Simulation summary

DFT (PBE) run on LaAuO2 (space group R-3m), (11-20) surface, 7.8 Å film (remark: doubtful) finished: minimum distance between any two atoms = 2.008 angstrom
MACE-MPA-0 (machine-learned potential) run on Ta2NbCN2 (space group Amm2), (010) surface, 13.8 Å film finished: γ_surf = 2.52 J m-2
DFT-LDA run on MoSeTe (space group P-6m2), neutral Se-on-Te antisite, 24-atom cell, from the pure elements finished: formation energy = -0.80 eV
DFT (PBE) run on SnF2 (space group P41212), Li substituting for Sn, 1 in 8 finished: lattice parameter along the a axis = 5.183 angstrom, unit cell dimension c = 8.091 angstrom, doped-site bond distance d_avg, averaged over the 4 nearest neighbours = 2.020 angstrom, ΔV_atom/V_atom = -6.766 %
DFT (PBE) run on rhombohedral barium fluorogermanate (space group #166), Al substituting for Ge, (0001)-oriented, in-plane biaxial strain of +1.6%, 1 of 4 sites doped finished: total magnetization of the cell = 1 Bohr magnetons, max. atomic spin moment m_s = 0.110 Bohr magnetons
MACE-MPA-0 (machine-learned potential) run on rhombohedral In2Ga2AlP5 (space group #160) finished: lowest ω_opt(Γ) (< 0 if imaginary) = 44.51 cm-1
r2SCAN meta-GGA run on ε-titanium(II) hydride (space group #139), O substituting for H, doped with 12.5% oxygen finished: mean density of states in a window of roughly ±0.4 eV centred on E_F = 0.336 states/eV per atom
MACE-MPA-0 (machine-learned potential) run on melilite-type La2Si3N4O3(100) surface, 11.7-Å-thick slab finished: γ_surf = 2.03 J m-2
DFT (PBE) run on TaAsP (space group P2/m) finished: atomic volume = 17.2 Å3/atom
DFT (PBEsol) run on rhombohedral Ti2CN (space group #166) finished: enthalpy of formation = -1.47 eV per atom
DFT (PBEsol) run on trigonal NiZnGa2(10-10) surface (space group #164), 6.7-Å-thick slab finished: γ_surf = 1.01 J m-2
DFT (PBEsol) run on rocksalt zinc monoxide (space group #225), neutral H in an interstitial position, zinc-rich, 32 atoms/cell (remark: doubtful) finished: formation energy = 1.80 eV
PET-OMAD-S (machine-learned potential) run on orthorhombic ordered AlSb0.875As0.125 (space group #42) finished: enthalpy of formation = -0.15 eV per atom
HSE06@PBE run on SmSI-type hafnium chloronitride, C substituting for N, (0001) biaxial strain ε_∥ = +1.6% (ordered-cell indexing), 1 of 8 sublattice sites finished: calculated largest energy gap near the Fermi level = 1.716 eV, calculated HOMO-LUMO gap = 1.213 eV, total magnetization of the cell = 1 Bohr magnetons, max. atomic spin moment m_s = 0.170 Bohr magnetons [experiment: undoped HfNCl (β, R-3m): band gap = 3.5 eV (indirect, approximate)]
DFT (PBE) run on SrPbZrTiO6 (space group I-4) finished: calculated density = 6.617 g/cc, mean NN distance = 2.129 angstrom, lattice parameter along the a axis = 5.703 angstrom, unit cell dimension c = 8.177 angstrom, mean separation ⟨d⟩ between strontium and its 12 closest neighbors = 2.871 angstrom, mean separation ⟨d⟩ between lead and its 12 closest neighbors = 2.873 angstrom
DFT-LDA run on CoNi3Si8 (space group Pmmm), neutral B interstitial, 24-atom cell finished: mean density of states in a window of roughly ±0.4 eV centred on E_F = 0.272 states/eV per atom